Computed values

According to RPA@r2SCAN, trigonal CS₂ (carbon disulfide) [P3̄m1] has an energy difference ΔE with respect to the Cmce phase of 1271 meV atom⁻¹.
At the PET-OMAD-S (machine-learned potential) level, Br [I4/mmm] (remark: doubtful: it includes the strain energy of another functional's geometry) shows an energy difference ΔE with respect to the Cmce phase of 118.3 meV atom⁻¹.